DFT results

Task: estimate the HSE06 hybrid DFT result for interstitial O near the interface of amorphous Al2O3 on amorphous In3GaZn2O8 (6.2 Å into the amorphous In3GaZn2O8 from interface 2, bonded to 1 In + 2 O at charge +2, bonded to 2 In + 1 Zn at charge -2) (remark: one site in one model; a metastable level; the glass itself may hold the carrier; the defect moves or rebonds away from this site; not converged with the cell's size; its depth differs with its charge; this method missed its lab check; includes rebonding).
Answer: vertical trap level ET − EV(a-In3GaZn2O8) for charge -1 → -2 2.80 eV, reorganisation energy released in charge state -2 after vertical charge transition from -1 1.41 eV, vertical trap level ET − EV(a-In3GaZn2O8) for charge -2 → -1 0.26 eV, reorganisation energy released in charge state -1 after vertical charge transition from -2 1.13 eV and total mass-weighted displacement, -1/-2 5.1 amu^½ Å

Q: What does HSE06 hybrid DFT give for interstitial O near the a-HfO2/a-In3GaZn2O8 interface (depth 1.0 Å in a-HfO2 from interface 1, q = +2: 2 Hf, 1 O and 1 Zn neighbours, q = -2: 1 Hf, 1 In and 1 Zn neighbours) (remark: one site in one model; this method missed its lab check; includes rebonding)?
A: The vertical trap level ET − EV(a-In3GaZn2O8) for charge +1 → 0 is 2.71 eV, the reorganisation energy released in charge state 0 after vertical charge transition from +1 is 1.61 eV, the vertical trap level ET − EV(a-In3GaZn2O8) for charge 0 → +1 is -0.34 eV, the reorganisation energy released in charge state +1 after vertical charge transition from 0 is 1.45 eV and the total mass-weighted displacement, +1/0 is 7.1 amu^½ Å.